r2SCAN meta-GGA gives PMCA silver zinc tin sulfide (P$\bar{4}$2m ordering, 67% unlike pairs) a volume of 23 Å³ per atom.